| compound | space group | case | method | surface energy [J/m^2] | experiment |
|---|---|---|---|---|---|
| wurtzite GaAs | P63mc | (11-20) surface, 12.0 Å film | GGA-PBEsol | 0.6 | GaAs (F-43m): surface energy = 0.76 J/m² ((110) face, fracture surface energy) |